Calculated properties

When the (100) surface of Tl2HgGeTe4 (I-42m) (4.2 Å film) is calculated with hybrid DFT (HSE06), the mean nearest-neighbour distance is 2.878 Å, the geometric slab thickness excluding atomic radii is 2.865 Å and the minimum distance between any two atoms is 2.607 Å.

We ran DFT (r2SCAN) on the (110) face of tetragonal ZrTiPdIn (P4mm, No. 99) (6.4 Å film) and found that its mean nearest-neighbour distance is 2.758 Å, its geometric slab thickness excluding atomic radii is 4.692 Å and its minimum distance between any two atoms is 2.565 Å.